Calculated properties

compound  symmetry  theory  result
Li₂YCu₂Si₂  R-3m, No. 166  DFT (r2SCAN)  smallest principal value of the phonon-limited resistivity tensor at 300 K 9.51 μΩ-cm; electrical resistivity anisotropy ratio (max/min) 7.54; electrical resistivity due to phonon scattering at 77 K, calculated with Ziman's formula and the r2SCAN functional 1.61 μΩ-cm; phonon-limited (1/ρ)(dρ/dT) at T = 300 K from r2SCAN 0.39 % per K; r2SCAN Drude scattering time τ at 300 K 18.8 fs; Drude plasma frequency calculated with r2SCAN 4.41 eV
Ba₃Ir₄Si₄  I-43m, No. 217  DFT-PBEsol  smallest principal value of the phonon-limited resistivity tensor at 300 K 80.90 μΩ-cm; electrical resistivity anisotropy ratio (max/min) 1.00; phonon-limited electrical resistivity at 77 K from the Ziman formula 14.01 μΩ-cm; temperature coefficient of resistivity (TCR) due to electron-phonon scattering at 300 K 0.36 % per K; Drude scattering time τ at 300 K 7.1 fs; plasma frequency (PBEsol) 2.91 eV
TiWRe2  Fm-3m  DFT-PBEsol  smallest principal value of the phonon-limited resistivity tensor at 300 K 9.74 μΩ-cm; electrical resistivity anisotropy ratio (max/min) 1.00; phonon-limited electrical resistivity at 77 K from the Ziman formula 1.19 μΩ-cm; temperature coefficient of resistivity (TCR) due to electron-phonon scattering at 300 K 0.38 % per K; Drude scattering time τ at 300 K 27.6 fs; plasma frequency (PBEsol) 4.27 eV
LiCoGe  P4/nmm  DFT-PBEsol  smallest principal value of the phonon-limited resistivity tensor at 300 K 15.37 μΩ-cm; electrical resistivity anisotropy ratio (max/min) 3.05; phonon-limited electrical resistivity at 77 K from the Ziman formula 2.86 μΩ-cm; temperature coefficient of resistivity (TCR) due to electron-phonon scattering at 300 K 0.37 % per K; Drude scattering time τ at 300 K 25.2 fs; plasma frequency (PBEsol) 3.13 eV
LaAuAl3  I4mm  DFT-PBEsol  smallest principal value of the phonon-limited resistivity tensor at 300 K 13.58 μΩ-cm; electrical resistivity anisotropy ratio (max/min) 1.23; phonon-limited electrical resistivity at 77 K from the Ziman formula 2.30 μΩ-cm; temperature coefficient of resistivity (TCR) due to electron-phonon scattering at 300 K 0.37 % per K; Drude scattering time τ at 300 K 20.6 fs; plasma frequency (PBEsol) 4.05 eV
NaGa₄  I4/mmm, No. 139  DFT (r2SCAN)  smallest principal value of the phonon-limited resistivity tensor at 300 K 10.38 μΩ-cm; electrical resistivity anisotropy ratio (max/min) 4.77; electrical resistivity due to phonon scattering at 77 K, calculated with Ziman's formula and the r2SCAN functional 2.68 μΩ-cm; phonon-limited (1/ρ)(dρ/dT) at T = 300 K from r2SCAN 0.35 % per K; r2SCAN Drude scattering time τ at 300 K 11.0 fs; Drude plasma frequency calculated with r2SCAN 5.61 eV
RbZn₂Sb₂  I4/mmm, No. 139  DFT-PBEsol  smallest principal value of the phonon-limited resistivity tensor at 300 K 25.05 μΩ-cm; electrical resistivity anisotropy ratio (max/min) 64.37; phonon-limited electrical resistivity at 77 K from the Ziman formula 8.67 μΩ-cm; temperature coefficient of resistivity (TCR) due to electron-phonon scattering at 300 K 0.34 % per K; Drude scattering time τ at 300 K 7.7 fs; plasma frequency (PBEsol) 4.13 eV
SrRh2B2  I4/mmm  DFT-PBEsol  smallest principal value of the phonon-limited resistivity tensor at 300 K 18.26 μΩ-cm; electrical resistivity anisotropy ratio (max/min) 2.42; phonon-limited electrical resistivity at 77 K from the Ziman formula 2.41 μΩ-cm; temperature coefficient of resistivity (TCR) due to electron-phonon scattering at 300 K 0.43 % per K; Drude scattering time τ at 300 K 34.8 fs; plasma frequency (PBEsol) 2.49 eV
thorium monotelluride (ThTe)  P-6m2, No. 187  DFT-PBEsol  smallest principal value of the phonon-limited resistivity tensor at 300 K 29.79 μΩ-cm; electrical resistivity anisotropy ratio (max/min) 3.60; phonon-limited electrical resistivity at 77 K from the Ziman formula 8.58 μΩ-cm; temperature coefficient of resistivity (TCR) due to electron-phonon scattering at 300 K 0.34 % per K; Drude scattering time τ at 300 K 19.0 fs; plasma frequency (PBEsol) 2.56 eV
TiTa₂B₄  Immm, No. 71  DFT-PBEsol  smallest principal value of the phonon-limited resistivity tensor at 300 K 7.54 μΩ-cm; electrical resistivity anisotropy ratio (max/min) 1.31; phonon-limited electrical resistivity at 77 K from the Ziman formula 0.65 μΩ-cm; temperature coefficient of resistivity (TCR) due to electron-phonon scattering at 300 K 0.48 % per K; Drude scattering time τ at 300 K 27.8 fs; plasma frequency (PBEsol) 4.48 eV
Ti2SnC  R3m  DFT-PBEsol  smallest principal value of the phonon-limited resistivity tensor at 300 K 9.00 μΩ-cm; electrical resistivity anisotropy ratio (max/min) 4.45; phonon-limited electrical resistivity at 77 K from the Ziman formula 1.22 μΩ-cm; temperature coefficient of resistivity (TCR) due to electron-phonon scattering at 300 K 0.42 % per K; Drude scattering time τ at 300 K 19.6 fs; plasma frequency (PBEsol) 4.54 eV
Lu₂IrH₂  I4/mmm, No. 139  DFT-PBEsol  smallest principal value of the phonon-limited resistivity tensor at 300 K 8.25 μΩ-cm; electrical resistivity anisotropy ratio (max/min) 1.27; phonon-limited electrical resistivity at 77 K from the Ziman formula 1.61 μΩ-cm; temperature coefficient of resistivity (TCR) due to electron-phonon scattering at 300 K 0.386 % per K; Drude scattering time τ at 300 K 29.3 fs; plasma frequency (PBEsol) 4.33 eV